crystal & symmetry & theory & lattice parameter a [Å] & unit-cell edge length b [Å] & c-axis length [Å] & density [g/cm³] & nearest-neighbor distance averaged over all atoms [Å] & mean As–neighbor distance (4 nearest neighbors) [Å] \\
\hline
GaAl3N3As & Pm & r²SCAN & 5.365 & 3.323 & 5.896 & 4.229 & 1.963 & 2.308 \\